Computed values

| formula | space group | method | remark | enthalpy of mixing ΔH_mix from the Cm end members GeSi3C3Sn and GePb3C3Sn [meV per atom] |
|---|---|---|---|---|
| GePbSi2C3Sn | Cm | PBE+D3 | doubtful: it includes the strain energy of another functional's geometry | 55.31 |